Calculated properties

1. moissanite-6H (SiC), started as P63mc (form 2): GGA-PBEsol static permittivity 10.6; vs experiment: static permittivity = 10 (6H, 300 K)
2. NbTa2O6 (space group No. 164), +1.2% biaxial strain in the (0001) plane: revPBE computed band gap 0.00 eV